Calculated properties

According to PW91, a 2D sheet of HfTe2 (biaxial in-plane strain ε = +1%) (remark: without LO-TO splitting) has a highest phonon wavenumber at q = 0 (without LO–TO splitting) of 174 cm^-1.
At the LDA level, ordered Sn0.2Si0.8C [#160] ((10-10) biaxial strain, ε = +2.4%) (remark: doubtful) shows a strain energy of 19.13 meV per atom.
At the PBEsol level, ordered BaHf0.5Zr0.5O3 [#123] (pressurized to 1.5 GPa) shows a static dielectric constant ε0 of 51.0.
According to MACE-MPA-0+D3(BJ) (machine-learned potential), ZrHfO4 [P21/c] (-2.25% uniaxial strain along [001]) has an atomic volume of 12.8 Å³ per atom.
At the PBE0 level, NaMgAs [P4/nmm] shows a theoretical direct gap Eg,dir of 2.438 eV.
At the r2SCAN+rVV10 level, 2H-SiC [P63mc] (started as wurtzite) (remark: doubtful: it includes the strain energy of another functional's geometry) shows a ΔHf of -0.36 eV/atom. Experimentally, SiC (phase not stated) has a formation enthalpy of -65.3 kJ/mol (298 K).
At the LDA level, Ge3Si3N8 [R3] shows a theoretical direct gap Eg,dir of 3.282 eV.
According to GFN1-xTB (tight binding), GeSi2 [Cm] (+2% uniaxial strain along [100]) has an atomic volume of 23.0 Å³ per atom.